MgCo4(TeO3)4Cl2 (C2/c, #15) by r²SCAN+U+rVV10 → crystallographic density Dx 5.02 g/cm³, energy relative to competing phases 3 meV atom⁻¹